| Formula | Case | Method | Remark | Quadrupole coupling eQVzz/h of ¹⁴N [MHz] | Net spin on the atom (in its Voronoi cell) [electrons] |
|---|---|---|---|---|---|
| wurtzite aluminium nitride | scandium–hydrogen complex (Sc(Al)–H(i)), charge 0, spin 1/2, about Cs symmetry, nucleus: N with 3 Al at 1.86 to 1.87 Å and 1 Sc at 2.05 Å, 2.44 Å from the atom with the most spin, mean of 2 alike | r2SCAN on HSE06 geometries | this charge is never the stable one | -0.89 | 0.039 |